We ran r2SCAN meta-GGA on hexagonal AsNi2PSr2 (P-6m2, #187) and found that its CIE L* is 74, its a* (CIELAB colour) is -10, its b* (CIELAB color) is 20 and its metric chroma C*_ab is 22.
When trigonal MnO9Ra3Sn2 (P-3m1, #164) is calculated with r2SCAN+U, the electron mass m* in the basal (ab) plane is 0.59 m_e and the electron effective mass m_e* along the c direction is 0.55 m_e.